Computed values

* Hf2Ni2GaBi in I-42d, (100) surface, 8.5 Å film: optB86b-vdW calculated electronic band gap 0.0 eV
* YLaSeS(112̄0) surface in R3m, No. 160, 4.0 Å thick film: PET-OMat-S (machine-learned potential) surface energy per unit area 0.9 J/m^2
* CaPd12Sn3 in P4/mmm, Au substituting for Pd (site 2 of 5), 8.33% Au: optB88-vdW DOS within ~0.4 eV of EF 0.335 states/eV per atom
* Pd₄Pt₂La₂B in I4/mmm, No. 139, neutral La vacancy, supercell of 36 atoms: r2SCAN average outward breathing displacement of the defect's nearest neighbours -0.078 angstrom, maximum host-atom displacement Δr_max 0.099 angstrom
* SnSrS₂F in P4/nmm, No. 129: HSE06 DOS within ~0.2 eV of EF 0.148 states/eV per atom
* Ti₃C₂O in C2/m, No. 12: r2SCAN lattice parameter a 5.275 angstrom, b-axis lattice constant 9.124 angstrom, c-axis length 5.299 angstrom
* AlPdMg₂(0001) surface in P6₃/mmc, No. 194, 8.6 Å thick film: r2SCAN DOS within ~0.2 eV of EF 0.281 states/eV per atom
* Zn₂NiSc₃(110) surface in P4/mmm, No. 123, 6.8 Å thick film: HSE06 (remark: doubtful: it includes the strain energy of another functional's geometry) surface energy per unit area 1.4 J/m^2